Computed values

## HZO (P2$_{1}$, No. 4), (100) slab, 5.0 Å slab
PBEsol results
ionization potential: 7.4 eV

## Pb2SnSe2Te (Imm2), (010) surface, 12.4 Å film
PBEsol results
ionization potential: 4.3 eV